Compound	Symmetry	Method	Remark	Net moment [μB/atom]
KPtGa6	No. 123	PBEsol	-	0.00
ordered HfGe0.5Si0.5	No. 51	r2SCAN	-	0.00
RbIn8As7Te2	P-4m2	r2SCAN	-	0.00
Al(TeO3)(OH)	No. 11	r2SCAN+D4	-	0.00
Cs6Pb5InBr18	P-1	HSEsol	-	0.00
Al2Si2O7	No. 41	r2SCAN	-	0.00
Bi3HfGe5BO18	No. 1	r2SCANh	-	0.00
Ta12Nb3Hg3N7	No. 12	r2SCAN	-	0.00
CsPt2Ga	No. 122	r2SCAN+rVV10	-	0.00
Li2ZnGaAlS5	No. 21	r2SCAN+rVV10	-	0.00
Ho2ZrOs2Si3	No. 63	r2SCAN	4f moments left out	0.00
columbite-type NiV2O6	Pbcn	r2SCAN+U+rVV10	the magnetic order is undecided	0.22
zirconium silicon selenide	No. 62	r2SCAN+rVV10	-	0.00
ScZr2Cu2	I4/mmm	PBEsol	-	0.00
Mg2SnSiP4	I-4	r2SCAN+rVV10	-	0.00
K2ZnB2O5	No. 15	r2SCAN	-	0.00